reaction HCOOH* → HCO* + OH* on Ru(0001) precovered with 1.3 PhEt per nm², 1.59 nm² cell, PhEt: ethylbenzene by optB88-vdW//rev-vdW-DF2 (remark: the same calculation in rev-vdW-DF2 missed its lab check on clean surfaces' barriers; any barrier to entering the layer is left out) -> transition-state energy relative to the gas-phase reactant -0.61 eV
Hf + Os system (two neutral atoms in free space), lowest electronic state found, relative to the separate atoms by scalar-relativistic r²SCAN (remark: not checked against measurements; lacks spin-orbit coupling, which matters here) -> V(r = 1.1 Å) 155.7 eV, V(r = 1.2 Å) 91.69 eV, V(r = 1.3 Å) 52.69 eV, V(r = 1.4 Å) 28.74 eV, V(r = 1.5 Å) 14.09 eV, V(r = 1.6 Å) 5.230 eV